First-principles data

compound; symmetry; system; method; lattice parameter along the a axis [Å]; unit-cell edge length b [Å]; unit-cell edge length c [Å]; average distance from the dopant site to its 2 nearest neighbors [Å]; change in cell volume per atom [%]
Sr2CuO3; Immm; H substituting for O (next to 2 Cu), 3.7% H; r2SCAN meta-GGA; 3.512; 3.913; 12.63; 1.854; -0.050